First-principles data

compound, space group, system, method, remark, result
cubic ordered In0.25Al0.75As, P-43m, "vanadium incorporated on the Al sublattice, alloy with ordered site occupancies", DFT-HSE06, this method missed its lab check on levels, emission bandwidth at room temperature for hole capture by a center of charge -1 0.23 eV
short-circuited Pt(111)/wurtzite Al0.67Sc0.33N(0001)/Pt(111) capacitor, -, "8 cation planes thick, ordered alloy with zigzag chains of the rarer cation, fcc Pt strained to fit the film, single domain, with 1/3 O added for each outermost cation at its top interface, polarized away from the top interface, at the interface that the polarization points away from", r2SCAN+rVV10, not checked against measurements; an interface reacted, signed distance from the film's outermost cation plane to its outermost oxygen atom (outward positive) -0.08 angstrom
"indium gallium oxide (amorphous, 1 In per 2 Ga)", -, "In atom (neighbours O at 2.09, 2.10, 2.14, 2.26 and 2.35 Å; nearest metal Ga at 3.08 Å; 2.47 Å from the defect) at an O vacancy holding one H (charge 0; as H on metal; the missing O was bonded to 1 In and 2 Ga; nearest metals Ga at 1.8 Å, Ga at 1.9 Å, In at 2.5 Å, In at 3.3 Å and Ga at 3.4 Å)", HSE06 on r2SCAN geometries, not checked against measurements; a learned potential made the glass; this method's Ga and In couplings were 30 to 70% too small in two measured radicals; the isotropic part lacks core polarization; this form is never the stable one in HSE06, ¹¹⁵In hyperfine tensor average (Axx + Ayy + Azz)/3 679 MHz; smallest-magnitude eigenvalue of the In-115 hyperfine matrix 639 MHz; principal hyperfine parameter Aii of ¹¹⁵In (second largest in magnitude) 641 MHz; ¹¹⁵In HFCC (largest-magnitude principal component) 758 MHz
Mo(110) (clean surface), -, "N atom (bonded to C and W, and to Mo of the surface; one of 2 alike) of intact adsorbed W(NtBu)2(NMe2)2, coverage 0.65 × 10¹⁴ cm⁻²", RPBE ΔSCF on r2SCAN+rVV10 geometries, "its lab check passed, but had no case like this; partly dissociated, with a bond stretched by over 18%; at best metastable, as a reacted form is lower", "N 1s BE (vs. EF, one-point calibration to experiment) 396.98 eV"
Al(N(CH3)2)F adsorbed on Al-terminated D023-ZrAl3(110), -, -, rev-vdW-DF2, -, net charge of the adsorbed species by Bader analysis -0.58 e; ΔΦ_ads at an area of 1.47 nm² per adsorbate -0.04 eV; highest-frequency harmonic mode of the adsorbate 2981 cm-1
additional H atom in a-Ta4N, -, "single cell, lowest-energy site, Ta neighbors at 1.96, 2.00, 2.05 and 2.06 Å", DFT-r2SCAN, a learned potential made the glass, Bader effective charge of H -0.65 e; approximate partial atomic volume of hydrogen 1.7 Å³; max. displacement u_max of the host atoms (reached by Ta) 0.07 angstrom
[Ru(C3H2O4)2(H2O)2]2- in aqueous media, -, "octahedral, singlet, ligand bound by 4 carboxyl O; ligand, in any protonation state: malonate", B3LYP-D4/C-PCM with no outer waters, -, distance from the most positive H to its bonded O atom 0.971 angstrom; vibrational zero-point energy 418.5 kJ/mol; coordination number of Ru 6
Cr migration in bulk Cu, -, -, DFT-PBEsol, the same calculation in r2SCAN missed its lab check, sum of migration energy and any defect formation energy 2.03 eV